Simulation summary

formula	system	method	remark	change in diffusion activation energy from bulk to boundary (direction of lowest activation energy) [eV]	lowest grain-boundary diffusion activation energy relative to bulk, including the segregation energy [eV]
intergranular diffusion of oxygen along the Σ3(111)[1-10] symmetrical tilt boundary of bcc molybdenum	-	r2SCAN meta-GGA	this method missed its lab check; the path in the bulk is nearly flat, and its top is unsure	1.62	-1.05
F diffusion along the coincidence interface of Rh(111) with bcc Ta(110)	commensurate 6:5 supercell, rotated 19.5°, with Ta strained -0.4%/-2.4%	r2SCAN meta-GGA	this method missed its lab check; an idealized interface; metastable, as the host can rebuild around the defect; may depend on the cell's width; the defect probably lies lower away from the interface	-1.86	-3.33
silicon diffusion along the (10-12)[1-210] symmetric tilt grain boundary in hexagonal close-packed ruthenium	-	RPBE	the same calculation in r2SCAN missed its lab check; may depend on the cell's width	-0.83	-1.82
Ru diffusion along the Σ3 (112)[1-10] symmetric tilt grain boundary in fcc Rh	-	DFT (PBEsol)	the same calculation in r2SCAN missed its lab check; not relaxed in its magnetic state	-1.48	-1.50